With DFT (r2SCAN), we obtain for Pb2SbBr (P3m1) an electron effective mass of 0.40 m0.
Calculations on orthorhombic ordered MgSe₀.₈Te₀.₂ (Imm2, orthorhombic) with DFT (PBEsol) yield an electron effective mass of 0.18 m0.
With r²SCAN+rVV10, we obtain for SnGeSSe (Pm) (+3% biaxial strain in the (001) plane, other dimensions held) (remark: doubtful) an electron effective mass of 0.30 m0.
Calculations on cubic ordered Sn₀.₇₅Si₀.₂₅C (P4̄3m, cubic) with DFT (PBE) yield an electron effective mass of 0.87 m0.
With DFT (PBE), we obtain for cubic CsPbCl3 (Pm-3m) (at 2 GPa) an electron effective mass of 0.26 m0.
With DFT (PBEsol), we obtain for Cs2AgYCl6 (Fm-3m) (+4.5% uniaxial strain along [001], other dimensions held) an electron effective mass of 0.38 m0.
Calculations on orthorhombic MgCdHF₃ (Cmcm, orthorhombic) (biaxially strained by +1% in the (001) plane) with DFT (PBEsol) yield an electron effective mass of 1.03 m0.
With rSCAN, we obtain for cubic LiPF₄ (P4̄3m, cubic) an electron effective mass of 2.04 m0.
Calculations on MgCd2ZnSe4 (I-4) with DFT (PBE) yield an electron effective mass of 0.11 m0.
Calculations on HfSnGe2O8 (Cmm2) (+2.4% biaxial strain in the (010) plane) with DFT (LDA) yield an electron effective mass of 0.23 m0.
With DFT (PBE), we obtain for rhombohedral ordered ZnS₀.₈Se₀.₂ (R3m, rhombohedral) (uniaxial [112̄0] strain of -0.75%) an electron effective mass of 0.15 m0.
Calculations on monoclinic manganese iodide MnI₂ (C2/m, monoclinic) (uniaxial [010] strain of +2.4%) with mBJ (remark: doubtful) yield an electron effective mass of 1.61 m0.
With DFT (PBEsol), we obtain for triclinic lithium zinc titanium hydride Li₂ZnTiH₈ (P1̄, triclinic) (remark: doubtful) an electron effective mass of 1.44 m0.
Calculations on YSc2Al3N6 (C2/m) with DFT (r2SCAN) yield an electron effective mass of 0.38 m0.
With rSCAN, we obtain for rhombohedral ordered CdS₀.₂Se₀.₈ (R3m, rhombohedral) ((001)-plane biaxial strain: +3%, cell clamped out of plane) an electron effective mass of 0.09 m0.
With PBEsol+D3(BJ), we obtain for tetragonal ordered CdS₀.₆Te₀.₄ (I4̄m2, tetragonal) an electron effective mass of 0.08 m0.